Computed values

crystal, symmetry, system, method, remark, log₁₀ solubility of S (S/host atomic ratio) at 100 °C, log₁₀ solubility of S (S/host atomic ratio) at 400 °C, log₁₀ solubility of S (S/host atomic ratio) at 800 °C
tetragonal tungsten silicide, I4/mmm, "S interstitial, P_S2 = 1 bar, solid solution only, compounds not considered", RPBE on rescaled r2SCAN geometries, not checked against measurements, -89.2, -51.8, -34.4
tetragonal moly disilicide, I4/mmm, "S interstitial, H2S and H2 partial pressures of 1 bar each, compound formation neglected", r2SCAN, not checked against measurements, -92.8, -52.5, -33.7
Co, Fm-3m, "S trapped at a vacancy, ferromagnetic, vacancies in equilibrium, under 1 bar of S2, if no compound forms", RPBE, "not checked against measurements; it has a very soft mode at the vacancy, so its vibrations are rough", -9.1, -6.2, -4.8
cubic platinum dialuminide, Fm-3m, "S interstitial, S on the Pt site with the host atom pushed off it, p(S2) = 1 bar, assuming no compound formation", r2SCAN, "not checked against measurements; the lowest interstitial has a host atom off its site, which may take a high barrier to reach; in the undisturbed crystal it would dissolve less, bind to vacancies much more strongly and perhaps move faster; beyond the dilute limit, so only a formal value", 6.2, 1.7, -0.4